DFT results

Formula & System & Functional & Remark & Result \\
\hline
pristine TiN(100) & reaction C4H4N* + H2 → pyrrole + H* at a full inhibitor layer of pyrrole (bound by pyrrole → C4H4N* + ½ H2; 3.9 per nm²), 1.78 nm² of surface per supercell & rev-vdW-DF2//r2SCAN+rVV10 & r2SCAN+rVV10 missed its lab check on layers' densities and losses; a lower path may exist; includes a rearrangement of the surface & barrier height measured from the adsorbed state 0.89 eV \\
amorphous Si3N4 with 4.3 NH2 and 4.3 NH per nm², carrying the product of N-H* + CoCp2 → N-Co(C5H5)* + CpH & reaction Co(C5H5)* + H2 → CoH(C5H5)* + H* (with that H on an atom that held the fragment), 1.16 nm² of surface per supercell & ωB97M-V//r2SCAN+rVV10 & not checked against measurements; a bond of the adsorbed molecule is much longer than in the gas; includes a rearrangement of the surface; its edge-sharing tetrahedra may be unusually reactive; one patch of a glass that a learned potential made; the precursor's own reaction is doubtful; the reference surface relaxed to a lower form; the slab has a lower form & barrier height measured from the adsorbed state 0.73 eV \\
NH$_2$-terminated α-cristobalite SiO$_2$(101) (4.9 NH$_2$/nm²) & reaction N-H* + RuCp2 → N-Ru(C5H5)* + CpH (RuCp2 = bis(cyclopentadienyl)ruthenium), 1.63 nm² of surface per supercell & optB88-vdW//r2SCAN+rVV10 & r2SCAN+rVV10 missed its lab check on barriers; a higher saddle may lie on the way; the slab has a lower form; the surface is metastable, as it has a lower form & barrier height measured from the adsorbed state 2.40 eV; transition-state energy relative to the separated reactants 1.47 eV \\
amorphous HfO2 with 6.7 OH per nm² & reaction O-H* + MoCp2H2 → O-MoH(C5H5)2* + H2 (MoCp2H2 = bis(cyclopentadienyl)dihydridomolybdenum), 1.19 nm² cell & optB88-vdW//r2SCAN+rVV10 & r2SCAN+rVV10 missed its lab check on barriers; one patch of a glass that a learned potential made & barrier height measured from the adsorbed state 2.02 eV; transition-state energy relative to the separated reactants 0.60 eV \\
bare Ru(0001) & reaction C2H5S* → C2H4 + SH* at a full inhibitor layer of diethyl sulfide (bound by Et2S → C2H5S* + C2H5*; 2.5 per nm²), 1.57 nm² cell & optB88-vdW//r2SCAN+rVV10 & r2SCAN+rVV10 missed its lab check on layers' densities and losses; the reference surface relaxed to a lower form & ΔE‡ 1.39 eV; reaction energy excluding product desorption 1.15 eV; ΔE$_r$ (gaseous product desorbed) 1.49 eV; reaction energy for desorption of the gaseous product 0.34 eV \\